First-principles data

The (110) facet of CaRu3C (Pm-3m) was studied in r²SCAN, where its work function φ equals 3.17 eV.
Within DD-r2SCANH with spin-orbit coupling, HfNI (Pmmn) is found to have an offset of the lowest direct gap above the band gap computed with DD-r²SCANH of 0.00 eV.
Within r²SCAN, LaNi2Ge2 (I4/mmm) is found to have an average volume per atom of 17.3 Å3/atom.
Within PBEsol, Nb3NiSi3 (Immm) is found to have a magnetic moment per atom of 0.00 μ_B/atom.